Simulation summary

| Formula | Symmetry | Functional | Average volume per atom [A^3/atom] |
|---|---|---|---|
| Ca2Pd3PtSi4 | P-4m2 | r²SCAN | 17.4 |